{"formula": "Nb1 Pd1 Si1", "sg": "Pnma", "case": "vanadium substitutional on Nb, x_V = 25%", "xc": "HISS", "density of states within about 0.4 eV of the Fermi energy [states/eV per atom]": 0.371}
{"formula": "Co1 Fe3 Ni2 Pt2", "sg": "Pmmm", "case": "neutral vacant Ni site (next to 8 Fe and 4 Pt), supercell size: 32 atoms", "xc": "r2SCAN meta-GGA", "density of states within about 0.4 eV of the Fermi energy [states/eV per atom]": 0.572, "electron spin polarization in an energy window around E_F [%]": -55.73, "net spin magnetisation per cell [μ_B]": 52.67, "maximum local spin moment [μ_B]": 3.230}
{"formula": "Hf2Sb", "sg": "I4/mmm", "case": "Cd substituting for Sb, 1 in 16", "xc": "DFT (PBEsol)", "density of states within about 0.4 eV of the Fermi energy [states/eV per atom]": 0.723}
{"formula": "Nb2TiSiC4", "sg": "P3m1", "case": "neutral Nb vacancy (site 1 of 2), 32-atom cell", "xc": "MN15-L", "density of states within about 0.4 eV of the Fermi energy [states/eV per atom]": 0.305}
{"formula": "Nb1 Pd4 Pt1", "sg": "Cmmm", "xc": "r2SCAN meta-GGA", "density of states within about 0.4 eV of the Fermi energy [states/eV per atom]": 0.648, "VRH shear modulus G [GPa]": 79.28, "Young's modulus E in the Hill approximation [GPa]": 210.8, "Poisson's ratio (Hill)": 0.329, "longitudinal wave velocity of the polycrystalline aggregate [km/s]": 4.912, "transverse elastic wave velocity in the polycrystal [km/s]": 2.477}
{"formula": "Nb3 Se4", "sg": "P63/m", "xc": "optB86b-vdW", "density of states within about 0.4 eV of the Fermi energy [states/eV per atom]": 0.460}
{"formula": "Ca3 O6 Ta1", "sg": "R-3", "case": "neutral vacant Ta site (site 2 of 2), supercell size: 40 atoms", "xc": "r2SCAN meta-GGA", "density of states within about 0.4 eV of the Fermi energy [states/eV per atom]": 0.096}
{"formula": "Au1 Bi3 Cu5 Sn3", "sg": "P3m1", "case": "neutral Au on the Sn site (site 2 of 3), supercell size: 36 atoms", "xc": "AM05", "density of states within about 0.4 eV of the Fermi energy [states/eV per atom]": 0.380}
{"formula": "Ca2GaAl2", "sg": "C2/m", "xc": "r2SCAN+rVV10", "density of states within about 0.4 eV of the Fermi energy [states/eV per atom]": 0.408}
{"formula": "Cs1 O4 Os1 Rb2", "sg": "I-4m2", "case": "Rh substitutional on Os, 1 out of 4", "xc": "DFT (PBEsol)", "density of states within about 0.4 eV of the Fermi energy [states/eV per atom]": 0.484, "electron spin polarization in an energy window around E_F [%]": 21.41, "net spin magnetisation per cell [μ_B]": 4.987, "maximum local spin moment [μ_B]": 1.328}
{"formula": "Si6 Ti3 V2 Zr1", "sg": "Pm", "xc": "HSE06 hybrid DFT", "density of states within about 0.4 eV of the Fermi energy [states/eV per atom]": 0.476}
{"formula": "Ge3 Si5 Sn4", "sg": "Pmm2", "xc": "BEEF-vdW", "density of states within about 0.4 eV of the Fermi energy [states/eV per atom]": 0.097}
{"formula": "S1 Zr1", "sg": "P4/nmm", "case": "Fe substitutional on Zr, 1 out of 16", "xc": "HSE06 hybrid DFT", "remark": "doubtful: the cells may differ in a second way, such as a distortion that only some of them made, so their differences needn't come from the stated change", "density of states within about 0.4 eV of the Fermi energy [states/eV per atom]": 0.382}
{"formula": "Ag4 Ca2 Ga3 Zn1", "sg": "P-4m2", "xc": "r2SCAN meta-GGA", "density of states within about 0.4 eV of the Fermi energy [states/eV per atom]": 0.439}
{"formula": "C1 Se2 Ta2", "sg": "C2/m", "xc": "r2SCAN+D3(BJ)-ATM", "density of states within about 0.4 eV of the Fermi energy [states/eV per atom]": 0.216}
{"formula": "CaYPt2", "sg": "Fm-3m", "case": "Ir substituting for Pt, 1 in 16", "xc": "DFT (PBEsol)", "density of states within about 0.4 eV of the Fermi energy [states/eV per atom]": 0.409}